DFT results

compound, symmetry, functional, remark, total magnetic moment per atom [μB per atom]
BiSCl (bismuth sulfide chloride), Pnma, PBE, -, 0.00
Mn2SnF12, R-3, r2SCAN+U, the magnetic order is undecided, 0.40
NaCl-type silver(I) iodide, -, HSEsol, -, 0.00
D024 Pt₃Ti, -, r2SCAN, -, 0.00